Calculated properties

Within SevenNet-l3i5 (machine-learned potential), intermetallic TaCoCu4 [No. 216] is found to have a bulk modulus of 241 GPa. Al4As3Sb [No. 115] was studied in BEEF-vdW, where its cell volume per atom equals 25.3 Å3/atom. the indium aluminum phosphide In5AlP6 [No. 6] (biaxial ε∥ = +0.75%, (010) plane) was studied in HSE06, where its cell parameter a equals 7.187 Å, its b-axis length equals 4.099 Å, its unit-cell parameter c equals 10.16 Å, its calculated density equals 4.364 g cm⁻³, its mean nearest-neighbor separation equals 2.496 Å and its min. In–1NN distance equals 2.534 Å. intermetallic BaAu2AlSn [No. 129] (1.5 GPa) was studied in r2SCAN, where its cell parameter a equals 4.758 Å, its unit-cell parameter c equals 10.61 Å, its calculated density equals 9.364 g cm⁻³, its mean nearest-neighbor separation equals 2.823 Å, its min. Au–1NN distance equals 2.540 Å and its longest Au–neighbour distance in the first coordination sphere equals 2.913 Å. intermetallic W2CrMn3 [No. 166] was studied in r2SCAN (remark: doubtful), where its transverse wave speed cT in a polycrystalline solid equals 3.305 km/s and its Debye temperature from elastic constants equals 462.1 K. Within SevenNet-0 (machine-learned potential), the silver manganese gallium selenide Ag2MnGaSe4 [No. 5] is found to have a cell volume per atom of 25.8 Å3/atom. CsGeN [No. 129] was studied in PBEsol, where its bulk modulus equals 9 GPa. TeO3 [No. 114] (2 GPa) was studied in rev-vdW-DF2 (remark: doubtful: the gap is so narrow that the bands may be inverted), where its average electron effective mass equals 0.29 m0. Within PET-OMAD-S (machine-learned potential), the tantalum aluminum germanide Ta4AlGe [No. 97] is found to have an arithmetic mean of the Voigt and Reuss shear moduli of 91.89 GPa, a Young's modulus (Voigt–Reuss–Hill average) of 236.4 GPa, an elastic modulus C11 of 271.4 GPa, an elastic modulus C12 of 158.5 GPa, an elastic modulus C13 of 128.2 GPa and an elastic modulus C33 of 287.6 GPa. Within PBEsol, KPH [No. 1] (uniaxial [100] strain of +3%, laterally clamped) is found to have an average electron effective mass of 0.49 m0. Hf2MoSi2 [C2/m] (on the lattice of Hf2FeSi2) was studied in PBEsol, where its electronic density of states near the Fermi level (within about 0.2 eV) equals 0.632 states/eV per atom. Within TPSS, TlKIn2O2 [Cm] is found to have an electronic density of states near the Fermi level (within about 0.2 eV) of 0.118 states/eV per atom.